Compound	Symmetry	Functional	Remark	Result
CoNdSi	No. 109	r²SCAN+rVV10	4f moments left out	maximum local magnetic moment 1.16 Bohr magnetons; μ0M 0.00 T; unsigned degree of spin polarisation at EF 0.00 %; energy by which FM order is favored over the best competing order -28 meV per magnetic atom
MoSn3Hg4Ag8Te8Se8	No. 5	r²SCAN+rVV10	-	maximum local magnetic moment 1.20 Bohr magnetons; μ0M 0.00 T; energy by which FM order is favored over the best competing order -18 meV per magnetic atom